Simulation summary

| compound | system | method | remark | stable charge across the gap of Si0.75Ge0.25 [e] |
|---|---|---|---|---|
| SiO2 on Si0.75Ge0.25(001) strained to the silicon lattice | Si dangling bond (backed by two Si and one Ge, a centre of the Pb family) with added F near the interface, Si0.75Ge0.25 side of interface 1, d = 0.9 Å | HSE | one site in one model; shallow levels aren't counted; a lower structure may be missing | 0.00 |
| an O vacancy with added 2 H near the interface of HfO2/SiO2 on Si0.75Ge0.25(001) strained to Si | 1.3 Å into the amorphous SiO2 from interface 1, the upper (001) face of Si0.75Ge0.25 against SiO2 | HISS | one site in one model; shallow levels aren't counted | 0.00 |